Calculated properties

| Formula | Symmetry | Theory | Average of the 4 shortest interatomic distances from the C site [Å] |
|---|---|---|---|
| C1 O8 Si2 Sn1 | C2 | PBE | 1.396 |
| C1 O6 Si2 | C2 | r2SCAN | 1.387 |
| C1 Si3 | Pm | PBEsol | 1.910 |
| C3Si5 | Cm | PBEsol | 1.863 |
| C1 Si3 Sn6 | Cm | r2SCAN | 2.239 |
| C2SiN4 | Cc | PBE | 1.568 |
| C5 Si11 | Pm | r2SCAN | 1.843 |
| carborundum | C2/c | PBE | 1.788 |
| C4 Ge7 Sn1 | Cm | PBE | 2.049 |
| C1 Ge7 | Cm | PBEsol | 2.105 |
| C3 Ge11 | Cm | r2SCAN | 2.079 |
| C1 Si4 | C2/m | PBEsol | 1.898 |
| C2GeSi | C2/m | PBE | 1.757 |
| C1 Si11 | Cm | PBEsol | 2.035 |
| C3 O8 Sn1 | C2 | PBEsol | 1.404 |